Simulation summary

Within HSE06 hybrid DFT, RhPS (space group Pca2₁, orthorhombic) is found to have a calculated band gap of 2.27 eV.

NbBe₁₂ (space group I4/mmm, tetragonal) was studied in r2SCAN meta-GGA, where its density equals 2.97 g/cm³, its energy above competing phases equals -6 meV/atom, its cohesive energy equals 4.16 eV/atom and its states at Fermi level equals 0.19 per eV per atom. Experiment gives it a density of 2.92 g/cm³ (X-ray).

RbPbBi (space group Imm2) was studied in HSE06 hybrid DFT, where its calculated band gap equals 0.00 eV.

Within r2SCAN meta-GGA, Sr2RuIr3 (space group R-3m) is found to have a largest atomic moment of 1.29 μB, a magnetisation of 0.21 T, a size of the spin polarisation at Fermi level of 31 % and a lead of parallel spins over the best other order of 33 meV per magnetic atom.